r2SCAN+rVV10 predicts that the reaction Mg(C5H5)2(g) → MgC5H5* + C5H5* (dissociative adsorption; MgC5H5 goes to the Ga atom and C5H5 to the N atom) at two top atoms that face each other across a trough (bare Ga and bare N) on clean GaN(11-20) (1.14 nm² cell) (remark: crowded by its periodic images; the saddle covers only a later part of the step) has a net Bader charge of the reacting N atom at the saddle point of -1.39 e, a net Bader charge of the reacting Ga atom at the saddle point of 1.53 e and a net Bader charge of the reacting Mg atom at the saddle point of 1.70 e.